Sr$_2$TeCl$_2$ (R-3m, No. 166) was studied in HSE06+D3, where its bulk modulus equals 17 GPa.

Within r²SCAN, Mn$_2$SiSe$_4$ (I-42m, No. 121) (remark: doubtful: it relaxed to a cell whose proportions differ from the given one's by over 8%) is found to have a bulk modulus of 34 GPa.